Calculated properties

With PBEsol, we obtain for a 5-atom Zn cluster on β-Si3N4(10-10) with 4.5 NH2 and 4.5 NH per nm² (unreacted with the surface) (remark: the same calculation in r2SCAN+rVV10 missed its lab check; the flat form isn't level) an energy of the heaped or upright form relative to the flat-lying form of -1.33 eV.
With PBEsol, we obtain for a 2-atom Ag cluster on α-cristobalite SiO2(101) with 2.4 OSiMe3 and 2.4 OH per nm² (unreacted with the surface) (remark: the same calculation in r2SCAN+rVV10 missed its lab check; may include a change of the surface itself; an atom lies within the surface; the flat form isn't level) an energy of the heaped or upright form relative to the flat-lying form of 0.05 eV.